Calculated properties

According to LAK with a full core hole on r2SCAN geometries, an O atom (of a hydroxyl; neighbours Ga at 1.93 Å (which has 4 O), Zn at 2.18 Å (4 O); H at 0.975 Å; 0.98 Å from the defect) at interstitial H (charge +1; as a hydroxyl; nearest metals Ga at 2.4 Å, Zn at 2.5 Å, Zn at 2.7 Å, Zn at 2.7 Å and Zn at 3.2 Å) in amorphous InGaZnO4 of low density (4.75 g/cm³) (1 eV broadening, energy scale calibrated to ZnO's measured peak) (remark: such values missed their lab check; a learned potential made the glass) has a leading-edge position of the O K-edge XAS at σ_abs = 0.25 Mb of 533.43 eV, a centre of gravity of the oxygen K-edge X-ray absorption spectrum over 528–548 eV of 538.88 eV, a 1st peak energy in O K-XANES (of 2 peaks) of 535.3 eV and an energy of the 2nd of 2 peaks in the O K-edge XANES of 538.4 eV.